With r2SCAN meta-GGA, we obtain for the (11-20) surface of Sr2PdAl [R3m] (17.4 Å film) a mean distance to the nearest neighbour of 2.860 Å, a distance between the film's outermost nuclei of 15.37 Å and a shortest distance between two atoms of 2.412 Å.
Calculations on the (100) surface of AuCu2In4 [C2/m] (3.6 Å film) with r2SCAN meta-GGA yield a mean distance to the nearest neighbour of 2.625 Å, a distance between the film's outermost nuclei of 2.932 Å and a shortest distance between two atoms of 2.606 Å.
Calculations on a (10$\bar{1}$0)-oriented film of Ca$_{2}$RhZn$_{3}$ (about 9 Å thick (on the ordered crystal's own axes), with Ba for the outermost Ca) with DFT (PBEsol) yield a mean distance to the nearest neighbour of 2.746 Å, a height between the outermost atoms of 8.741 Å and a distance from a replaced site to the nearest atom of the rest of the film of 3.221 Å.
With r2SCAN meta-GGA, we obtain for the (100) surface of CuZn3Ga [Cmcm] (4.3 Å film) a mean distance to the nearest neighbour of 2.560 Å, a distance between the film's outermost nuclei of 2.430 Å and a shortest distance between two atoms of 2.547 Å.
With r2SCAN meta-GGA, we obtain for a (111) slab of L12 ZrPt$_{3}$ (4.6 Å film) a mean distance to the nearest neighbour of 2.699 Å, a distance between the film's outermost nuclei of 2.347 Å and a shortest distance between two atoms of 2.699 Å.
Calculations on a (001) slab of ScTiP [P4/nmm] (14.1 Å film) with r2SCAN meta-GGA yield a mean distance to the nearest neighbour of 2.636 Å, a distance between the film's outermost nuclei of 11.87 Å and a shortest distance between two atoms of 2.580 Å.
With HSE06 hybrid DFT, we obtain for a (100) slab of LiCaBi [Pnma] (7.7 Å film) a mean distance to the nearest neighbour of 2.862 Å, a distance between the film's outermost nuclei of 9.490 Å and a shortest distance between two atoms of 2.679 Å.
Calculations on a (101) slab of ZrMnGe$_{2}$ [P4/nmm] (10.4 Å film) with r2SCAN meta-GGA yield a mean distance to the nearest neighbour of 2.606 Å, a distance between the film's outermost nuclei of 10.17 Å and a shortest distance between two atoms of 2.464 Å.
Calculations on a (0001)-oriented film of Ag$_{4}$Cu (about 11 Å thick ({111} on the underlying cubic axes), with Au for the outermost Ag) with DFT (PBEsol) yield a mean distance to the nearest neighbour of 2.721 Å, a height between the outermost atoms of 8.988 Å and a distance from a replaced site to the nearest atom of the rest of the film of 2.902 Å.
Calculations on a (11$\bar{2}$0) slab of NbNi$_{2}$Al [P6$_{3}$/mmc] (10.0 Å film) with r2SCAN meta-GGA yield a mean distance to the nearest neighbour of 2.427 Å, a distance between the film's outermost nuclei of 8.210 Å and a shortest distance between two atoms of 2.351 Å.
Calculations on a (100) slab of GdPdSb$_{2}$ [P4/nmm] (8.8 Å film) with DFT (PBEsol) yield a mean distance to the nearest neighbour of 2.802 Å, a distance between the film's outermost nuclei of 7.269 Å and a shortest distance between two atoms of 2.614 Å.
With HSE06 hybrid DFT, we obtain for a (001) slab of beryllium diphosphide (BeP$_{2}$) [P2$_{1}$/c] (3.4 Å film) a mean distance to the nearest neighbour of 2.053 Å, a distance between the film's outermost nuclei of 2.957 Å and a shortest distance between two atoms of 2.037 Å.